DFT results

1. InCu₂ (space group C2/m, monoclinic): r²SCAN DOS within ~0.2 eV of E_F 0.232 states/eV per atom, E − E(P63/mmc) -10.53 meV per atom
2. GaCoMnTi (space group F4̄3m, cubic), -1.6% (001) biaxial strain: PBEsol+SOC DOS within ~0.2 eV of E_F 1.050 states/eV per atom, largest local spin magnetic moment μ_spin 0.895 Bohr magnetons, magnitude of the largest atomic orbital magnetic moment 0.042 Bohr magnetons